Calculated properties

* AgLiNb₂O₆ (R3, #146): MACE-MPA-0+D3(BJ) (machine-learned potential) cell volume per atom 11.8 Å³ per atom
* CoAuIn₂ (Cmmm, #65), +1% biaxial strain parallel to (100): PET-OMat-S (machine-learned potential) cell volume per atom 20.7 Å³ per atom
* TaNbMo₂Co₈ (P3m1, #156): r2SCAN meta-GGA (remark: doubtful) cell volume per atom 12.6 Å³ per atom
* ordered Ta₀.₅Nb₀.₅O₂ (Cmmm, #65), under an applied pressure of 10 GPa: DFT (PBEsol) cell volume per atom 11.3 Å³ per atom